r²SCAN predicts that tetragonal aluminum nitride [P42/mnm, no. 136] (-1% (110) biaxial strain) has an energy difference ΔE with respect to the unstrained lattice of 3.377 meV per atom and an average in-plane stress (σ_xx + σ_yy)/2 (tensile > 0) of -4.807 GPa.
GGA-PBEsol predicts that SrAl4S7 [C2/c] (+2% uniaxial strain along [010], other dimensions held) has an energy difference ΔE with respect to the unstrained lattice of 1.811 meV per atom and a uniaxial stress σ (positive in tension) of 1.200 GPa.
r²SCAN predicts that Mg3Te2S [Cc] (-0.75% biaxial strain in the (001) plane) has an energy difference ΔE with respect to the unstrained lattice of 0.852 meV per atom and an average in-plane stress (σ_xx + σ_yy)/2 (tensile > 0) of -0.620 GPa.
vdW-DF3-opt2 gives orthorhombic Cs2PtCl2Br2 [Pmm2, no. 25] (-1% (001) biaxial strain) an energy difference ΔE with respect to the unstrained lattice of 0.765 meV per atom and an average in-plane stress (σ_xx + σ_yy)/2 (tensile > 0) of -0.276 GPa.
PET-MAD-S 1.6 (machine-learned potential) predicts that orthorhombic titanium orthosilicate [Cmmm, no. 65] (applied [010]–[001] shear of +1.5%) has an energy difference ΔE with respect to the unstrained lattice of 0.826 meV per atom and a σ_shear of 1.955 GPa.
r²SCAN gives zinc-blende ZnS [F-43m, no. 216] (applied [110]–[001] shear of +1.5%) an energy difference ΔE with respect to the unstrained lattice of 0.657 meV per atom and a σ_shear of 0.729 GPa.
LAK gives trigonal scandium indium nitride Sc2InN3 [P-3m1, no. 164] (-3.6% (0001) biaxial strain) an energy difference ΔE with respect to the unstrained lattice of 49.31 meV per atom and an average in-plane stress (σ_xx + σ_yy)/2 (tensile > 0) of -18.88 GPa.
r2SCAN+D4 predicts that rhombohedral IGZO [R3m, no. 160] (uniaxially strained by +2% along [0001], zero transverse strain) has an energy difference ΔE with respect to the unstrained lattice of 3.909 meV per atom and a uniaxial stress σ (positive in tension) of 5.339 GPa.
r²SCAN gives monoclinic Cu2CdSnSe3Te [Cm, no. 8] (-1.5% (010) biaxial strain) an energy difference ΔE with respect to the unstrained lattice of 3.455 meV per atom and an average in-plane stress (σ_xx + σ_yy)/2 (tensile > 0) of -1.437 GPa.
r²SCAN predicts that trigonal scandium oxysulfide [P-3m1, no. 164] (+1.5% (0001) biaxial strain) has an energy difference ΔE with respect to the unstrained lattice of 4.774 meV per atom and an average in-plane stress (σ_xx + σ_yy)/2 (tensile > 0) of 3.857 GPa.
revTPSS gives tetragonal tantalum phosphide [I41md, no. 109] (uniaxial strain ε = -3.6% along [001]) an energy difference ΔE with respect to the unstrained lattice of 15.65 meV per atom and a uniaxial stress σ (positive in tension) of -8.965 GPa.
LDA gives rutile GeO2 [P42/mnm] (+0.8% uniaxial strain along [001]) an energy difference ΔE with respect to the unstrained lattice of 0.790 meV per atom and a uniaxial stress σ (positive in tension) of 3.356 GPa.